DFT results

GGA-PBEsol gives VGaCu$_4$O$_8$ [I-4m2, tetragonal] a lattice constant a of 5.554 Å, a density of 5.467 g/cm³ and a mean distance to the nearest neighbour of 1.831 Å.

DFT-LDA gives Ta$_2$Si$_2$CGe$_3$ [Cmm2, orthorhombic] (remark: doubtful: the cell's symmetry or starting geometry may have kept it from a lower structure) a lattice constant a of 8.508 Å, a lattice constant b of 16.11 Å, a lattice constant c of 3.659 Å, a density of 8.582 g/cm³, a mean distance to the nearest neighbour of 2.267 Å and a shortest distance from Ge to its first shell of neighbours of 2.412 Å.

GGA-PBE predicts that K2NaScF6 [P4/mmm] (+0.8% biaxial strain in the (110) plane) has a lattice constant a of 6.145 Å, a lattice constant c of 4.313 Å, a density of 2.653 g/cm³, a mean distance to the nearest neighbour of 2.254 Å, a shortest distance from Sc to its first shell of neighbours of 1.988 Å and a longest distance from Sc to its first shell of neighbours of 2.156 Å.

r2SCAN meta-GGA gives MnSrSbF [P4/nmm, tetragonal] (-0.75% isotropic strain within the (001) plane) a lattice constant a of 4.293 Å, a lattice constant c of 9.559 Å, a density of 5.341 g/cm³, a mean distance to the nearest neighbour of 2.626 Å, a shortest distance from Mn to its first shell of neighbours of 2.736 Å and a longest distance from Mn to its first shell of neighbours of 3.035 Å.

GGA-PBEsol predicts that η-Ru$_2$Zr$_4$N has a lattice constant a of 12.26 Å, a density of 8.372 g/cm³, a mean distance to the nearest neighbour of 2.454 Å, a shortest distance from Ru to its first shell of neighbours of 2.679 Å and a longest distance from Ru to its first shell of neighbours of 3.188 Å. Experiment gives Ru2Zr4N (Fd-3m) a = 12.3 Å (eta (filled Ti2Ni type)).

GGA-PBEsol predicts that GaInTe$_2$ [I4/mcm, tetragonal] has a lattice constant a of 8.235 Å, a lattice constant c of 6.696 Å, a density of 6.432 g/cm³ and a mean distance to the nearest neighbour of 2.832 Å.

GGA-PBEsol predicts that Nb3WO8 [Immm] (at 5 GPa) has a lattice constant a of 5.619 Å, a lattice constant b of 6.930 Å, a lattice constant c of 6.951 Å, a density of 7.246 g/cm³, a mean distance to the nearest neighbour of 1.984 Å and a shortest distance from Nb to its first shell of neighbours of 1.981 Å.

GGA-PBE predicts that titanium orthosilicate [Cmmm, orthorhombic] has a lattice constant a of 6.296 Å, a lattice constant b of 6.360 Å, a lattice constant c of 2.805 Å, a density of 4.138 g/cm³, a mean distance to the nearest neighbour of 1.840 Å and a shortest distance from Si to its first shell of neighbours of 1.820 Å.

GGA-PBEsol gives a 2D sheet of antimony selenide (uniaxial strain ε$_{xx}$ = +4%, x ∥ shortest lattice vector) a lattice constant a of 4.130 Å, a lattice constant b of 9.735 Å, a mean distance to the nearest neighbour of 2.706 Å, a height between the outermost atoms of 5.986 Å, a shortest distance from Sb to its first shell of neighbours of 2.616 Å and a longest distance from Sb to its first shell of neighbours of 2.997 Å.

GGA-PBE predicts that AlGaAs$_2$ [P3m1, trigonal] (at 1 GPa) has a lattice constant a of 4.028 Å, a lattice constant c of 13.25 Å, a density of 4.396 g/cm³, a mean distance to the nearest neighbour of 2.470 Å, a shortest distance from Al to its first shell of neighbours of 2.466 Å and a longest distance from Al to its first shell of neighbours of 2.479 Å.

PBE+D3(BJ) predicts that Mo$_3$TaS$_6$Se$_2$ [Pm, monoclinic] (-1% isotropic strain within the (001) plane) has a lattice constant a of 5.524 Å, a lattice constant b of 3.190 Å, a lattice constant c of 12.19 Å, a density of 6.330 g/cm³, a mean distance to the nearest neighbour of 2.426 Å and a shortest distance from Ta to its first shell of neighbours of 2.426 Å.

GGA-PBEsol gives InBAlN$_3$ [P2$_1$, monoclinic] (uniaxial strain ∥ [010]: -2.4%) a lattice constant a of 5.351 Å, a lattice constant b of 4.721 Å, a lattice constant c of 5.352 Å, a density of 5.511 g/cm³, a mean distance to the nearest neighbour of 1.730 Å and a shortest distance from B to its first shell of neighbours of 1.583 Å.

GGA-PBE predicts that Nb2CSi [R-3m] (at 5 GPa) has a lattice constant a of 3.154 Å, a lattice constant c of 19.37 Å, a density of 6.747 g/cm³, a mean distance to the nearest neighbour of 2.313 Å, a shortest distance from Si to its first shell of neighbours of 2.736 Å and a longest distance from Si to its first shell of neighbours of 2.736 Å.

GGA-PBEsol predicts that RbN$_2$ [I4/mmm, tetragonal] has a lattice constant a of 4.283 Å, a lattice constant c of 6.836 Å, a density of 3.006 g/cm³, a mean distance to the nearest neighbour of 1.726 Å, a shortest distance from N to its first shell of neighbours of 1.174 Å and a longest distance from N to its first shell of neighbours of 1.174 Å.

GGA-PBEsol gives SiGe [P-3m1, trigonal] a lattice constant a of 3.904 Å, a lattice constant c of 6.449 Å, a density of 3.929 g/cm³ and a mean distance to the nearest neighbour of 2.393 Å.

GGA-PBE gives WTiO4 [Cmmm] (+1% uniaxial strain along [010]) a lattice constant a of 6.689 Å, a lattice constant b of 6.994 Å, a lattice constant c of 2.863 Å, a density of 7.331 g/cm³, a mean distance to the nearest neighbour of 1.997 Å and a shortest distance from O to its first shell of neighbours of 1.973 Å.